DFT results

* HfO$_{2}$($\bar{1}$11) (monoclinic, hydroxylated, 2.3 terminal OH nm⁻² + 2.3 bridging OH nm⁻²), F atom (bonded to C, and to Hf of the surface) of intact adsorbed hexafluorobutadiene, coverage 0.76 per nm²: r2SCAN ΔSCF on r2SCAN+rVV10 geometries (remark: its lab check passed, but had no case like this; a bond of the surface opens) binding energy E$_{b}$ of the fluorine 1s level with respect to the vacuum level of the surface without adsorbates (calibrated to one measured line) 693.54 eV
* pristine RuAl (110) facet, F atom (bonded to Ta, and to Al of the surface) of intact adsorbed TaF5, coverage 1.00 per nm²: RPBE ΔSCF on r2SCAN+rVV10 geometries (remark: its lab check passed, but had no case like this) Fermi-referenced F 1s XPS binding energy calibrated to a single measured peak 684.64 eV
* all-amorphous Al$_{2}$O$_{3}$-on-InGaZnO$_{4}$ stack, added F atom (bonded to 1 Ga at 1.91 Å and 1 Zn at 2.09 Å with an angle of 115°; 2.3 Å into the amorphous InGaZnO4 from the interface) at an O vacancy with added F (charge +1; 2.3 Å into the amorphous InGaZnO4 from the interface) in a stack: PBEsol ΔSCF on HSE06 geometries (remark: atoms' shifts narrowly missed their lab check; one small model of the interface) F 1s core-level binding energy referenced to the a-InGaZnO$_{4}$ VBM (calibrated against one experimental line) 683.88 eV
* adsorbate-free Co(0001), F atom (in F5Mo; bonded to Mo, and to Co of the surface; one of 2 alike) of the adsorbed product of the step MoF6 → MoF5* + F*, coverage 1.19 per nm²: r2SCAN ΔSCF on r2SCAN+rVV10 geometries (remark: its lab check passed, but had no case like this; the product may have lower forms) Fermi-referenced F 1s XPS binding energy calibrated to a single measured peak 683.90 eV
* clean α-Al$_{2}$O$_{3}$(0001), F atom (in C2H6FSi; bonded to Si, and to Al of the surface) of reacted SiMe3F (split into C2H6FSi (on Al and O) and CH3 (on Al)), coverage 0.73 per nm²: r2SCAN ΔSCF on r2SCAN+rVV10 geometries (remark: its lab check passed, but had no case like this; other products may be lower) binding energy E$_{b}$ of the fluorine 1s level with respect to the vacuum level of the surface without adsorbates (calibrated to one measured line) 692.79 eV
* AlN(10-10), with one NH2 on each top Al and one H on each top N, F atom (in F5W; bonded to W; accepting 2 H bonds from N; one of 4 alike) of the adsorbed product of the step N-H* + WF6 → N-WF5* + HF, coverage 1.08 per nm²: HSE06 ΔSCF on r2SCAN+rVV10 geometries (remark: its lab check passed, but had no case like this; the product may have lower forms) binding energy E$_{b}$ of the fluorine 1s level with respect to the vacuum level of the surface without adsorbates (calibrated to one measured line) 688.64 eV
* p(2×2)-O/Ir(111) (0.25 ML, fcc hollow), F atom (bonded to W; one of 4 alike) of intact adsorbed WF6, coverage 0.98 per nm²: RPBE ΔSCF on r2SCAN+rVV10 geometries (remark: its lab check passed, but had no case like this; partly dissociated, with a bond stretched by over 18%; a bond of the surface opens) Fermi-referenced F 1s XPS binding energy calibrated to a single measured peak 683.46 eV
* amorphous Si$_{3}$N$_{4}$ surface with 4.3 NH$_{2}$ and 4.3 NH groups per nm², F atom (bonded to Hf; accepting an H bond from N; F-Hf 1.98 Å; one of 3 alike) of intact adsorbed HfF4, coverage 0.86 per nm²: r2SCAN ΔSCF on r2SCAN+rVV10 geometries (remark: its lab check passed, but had no case like this; one small patch, and a learned potential made the glass; the surface is metastable, as it has a lower form) binding energy E$_{b}$ of the fluorine 1s level with respect to the vacuum level of the surface without adsorbates (calibrated to one measured line) 688.41 eV
* (110) surface of molybdenum with a 2×1 superstructure of oxygen in threefold hollows at half-monolayer coverage, F atom (bonded to Si; F-Si 1.57 Å; one of 2 alike) of intact adsorbed SiF4, coverage 0.89 per nm²: RPBE ΔSCF on r2SCAN+rVV10 geometries (remark: its lab check passed, but had no case like this; partly dissociated, with a bond stretched by over 18%; at best metastable, as a reacted form is lower) Fermi-referenced F 1s XPS binding energy calibrated to a single measured peak 686.13 eV
* α-cristobalite-type SiO$_{2}$(101) with 4.9 CH$_{3}$/nm² attached to surface silicon atoms, F atom (in F2N; bonded to N; one of 2 alike) of reacted NF3 (split into CH3F2N (with CH3 from the slab, with no bond to the surface) and F (on Si)), coverage 0.61 per nm²: r2SCAN ΔSCF on r2SCAN+rVV10 geometries (remark: its lab check passed, but had no case like this; other products may be lower) binding energy E$_{b}$ of the fluorine 1s level with respect to the vacuum level of the surface without adsorbates (calibrated to one measured line) 691.97 eV
* gaseous tetrakis(trifluorophosphine)platinum (Pt(PF3)4), F atom (bonded to P; one of 12 alike), isolated molecule: PBEsol ΔSCF on r2SCAN+rVV10 geometries (remark: its lab check passed, but lacked some of these elements) F 1s binding energy (referenced to the vacuum level, calibrated to one measured line) 693.79 eV, ΔBE(F 1s) vs. F bonded to H in HF(g) -0.51 eV
* bare Si(100), with buckled dimers (p(2×2)), F atom (bonded to Ta; F-Ta 1.83 Å) of intact adsorbed TaF5, coverage 0.85 per nm²: r2SCAN ΔSCF on r2SCAN+rVV10 geometries (remark: its lab check passed, but had no case like this; partly dissociated, with a bond stretched by over 18%; less sure, as electrons probably drifted into a level that the hole pulls down) binding energy E$_{b}$ of the fluorine 1s level with respect to the vacuum level of the surface without adsorbates (calibrated to one measured line) 691.50 eV
* bare non-crystalline InGaZnO$_{4}$, F atom (bonded to Mo, and to Ga of the surface) of intact adsorbed MoF6, coverage 0.86 per nm²: r2SCAN ΔSCF on r2SCAN+rVV10 geometries (remark: its lab check passed, but had no case like this; one small patch, and a learned potential made the glass; partly dissociated, with a bond stretched by over 18%; a bond of the surface opens) binding energy E$_{b}$ of the fluorine 1s level with respect to the vacuum level of the surface without adsorbates (calibrated to one measured line) 691.33 eV
* pristine β-Ga$_{2}$O$_{3}$(010), F atom (in C5HF6O2; bonded to C; F-C 1.35 Å; one of 3 alike) of reacted hexafluoroacetylacetone (enol) (split into C5HF6O2 (on Ga and O) and H (on O)), coverage 0.73 per nm²: r2SCAN ΔSCF on r2SCAN+rVV10 geometries (remark: its lab check passed, but had no case like this; the surface is metastable, as it has a lower form; other products may be lower) binding energy E$_{b}$ of the fluorine 1s level with respect to the vacuum level of the surface without adsorbates (calibrated to one measured line) 693.31 eV
* OH-covered 4H-SiC (0001) face (one OH per topmost silicon atom), F atom (bonded to Hf) of intact adsorbed HfF4, coverage 1.02 per nm²: PBEsol ΔSCF on r2SCAN+rVV10 geometries (remark: its lab check passed, but had no case like this; an idealized termination) binding energy E$_{b}$ of the fluorine 1s level with respect to the vacuum level of the surface without adsorbates (calibrated to one measured line) 688.78 eV
* clean C54-TiSi$_{2}$(001), F atom (in F4Mo; bonded to Mo, and to Ti of the surface; one of 2 alike) of reacted MoF6 (split into F4Mo (on Si and Ti) and 2 × F (on Ti)), coverage 0.64 per nm²: r2SCAN ΔSCF on r2SCAN+rVV10 geometries (remark: its lab check passed, but had no case like this; the thin slab distorts; the surface is metastable, as it has a lower form; other products may be lower) Fermi-referenced F 1s XPS binding energy calibrated to a single measured peak 684.86 eV
* bare CoSi$_{2}$(111) slab whose topmost trilayer is Si–Co–Si, F atom (bonded to C; one of 3 alike) of intact adsorbed CF3COOH, coverage 0.91 per nm²: RPBE ΔSCF on r2SCAN+rVV10 geometries (remark: its lab check passed, but had no case like this; at best metastable, as a reacted form is lower) Fermi-referenced F 1s XPS binding energy calibrated to a single measured peak 687.79 eV
* adsorbate-free W(110), F atom (bonded to Mo, and to 2 W of the surface) of intact adsorbed MoF6, coverage 0.88 per nm²: RPBE ΔSCF on r2SCAN+rVV10 geometries (remark: its lab check passed, but had no case like this; partly dissociated, with a bond stretched by over 18%; at best metastable, as a reacted form is lower) Fermi-referenced F 1s XPS binding energy calibrated to a single measured peak 684.80 eV
* uncovered, distorted (100) face of TaN in its cubic phase, F atom (bonded to C; one of 6 alike) of intact adsorbed hexafluoroacetylacetone (enol), coverage 0.65 per nm²: r2SCAN ΔSCF on r2SCAN+rVV10 geometries (remark: its lab check passed, but had no case like this; the thin slab distorts; the surface is metastable, as it has a lower form; the slab is probably too thin, so it may be 0.4 eV off) Fermi-referenced F 1s XPS binding energy calibrated to a single measured peak 688.43 eV
* SiO$_{2}$/Si(001), added F atom (bonded to 1 Si at 1.57 Å; 3.9 Å into the amorphous SiO2 from the interface) at an O dangling bond (backed by one Si) with F in place of the O (charge 0; 3.9 Å into the amorphous SiO2 from the interface) in a stack: r2SCAN ΔSCF on HSE06 geometries (remark: atoms' shifts narrowly missed their lab check; one small model of the interface) F 1s binding energy relative to the Si valence band maximum, calibrated to one experimental peak 686.82 eV
* adsorbate-free Rh(111), F atom (bonded to S; one of 2 alike) of intact adsorbed SF4, coverage 1.01 per nm²: r2SCAN ΔSCF on r2SCAN+rVV10 geometries (remark: its lab check passed, but had no case like this) Fermi-referenced F 1s XPS binding energy calibrated to a single measured peak 684.77 eV
* O-terminated TiN(111) (1 ML of O on the sites of the next N layer, with H on one third of the O atoms), F atom (bonded to Hf; accepting an H bond from O; one of 3 alike) of intact adsorbed HfF4, coverage 1.08 per nm²: PBEsol ΔSCF on r2SCAN+rVV10 geometries (remark: its lab check passed, but had no case like this; an idealized termination) Fermi-referenced F 1s XPS binding energy calibrated to a single measured peak 686.02 eV
* bare (010) surface of NiSi (space group Pnma, b < a and b < c), F atom (in F5Mo; bonded to Mo; one of 2 alike) of reacted MoF6 (split into F4Mo (on Ni and Si) and 2 × F (on Si)), coverage 0.89 per nm²: r2SCAN ΔSCF on r2SCAN+rVV10 geometries (remark: its lab check passed, but had no case like this; the thin slab distorts; the surface is metastable, as it has a lower form; other products may be lower) Fermi-referenced F 1s XPS binding energy calibrated to a single measured peak 683.54 eV
* fluorinated bixbyite In$_{2}$O$_{3}$(111) with a surface F density of 10.1 × 10¹⁴ cm⁻², surface F atom (bonded to In; level with the surface's top heavy atom): PBEsol ΔSCF on r2SCAN+rVV10 geometries (remark: its lab check passed, but had no case like this; one of several forms of this termination) F 1s binding energy (referenced to the vacuum level, calibrated to one measured line) 688.73 eV